DFT results

MgPbSeTe in #160; DFT (PBE); lowest Γ-point phonon frequency excluding acoustic modes (imaginary reported as negative) 57.17 1/cm